{"compound": "triclinic CeHf₃O₈", "space_group": "No. 2", "system": "self-trapped hole polaron", "method": "r²SCAN", "polaron stabilization energy [eV]": 0.51, "level position above the VBM [eV]": 1.44, "lattice distortion energy [eV]": 0.93, "hopping barrier [eV]": 0.15}
{"compound": "trigonal Nb₃TeI₇", "space_group": "No. 156", "system": "self-trapped hole polaron", "method": "r2SCAN+rVV10", "polaron stabilization energy [eV]": 0.03, "level position above the VBM [eV]": 0.17, "lattice distortion energy [eV]": 0.14, "hopping barrier [eV]": 0.03}
{"compound": "cubic ordered In₀.₂₅Al₀.₇₅P", "space_group": "No. 215", "system": "electron self-trapping", "method": "r²SCAN", "remark": "no self-trapped carrier was found", "polaron stabilization energy [eV]": 0.00}
{"compound": "cubic Si(CN₂)₂", "space_group": "No. 224", "system": "self-trapped hole polaron", "method": "r²SCAN", "remark": "The perfect crystal gains by a distortion that a defect or a carrier set off in another calculation, so it is probably unstable at 0 K, and these numbers are for the undistorted form", "polaron stabilization energy [eV]": 0.19, "level position above the VBM [eV]": 0.67, "lattice distortion energy [eV]": 0.48}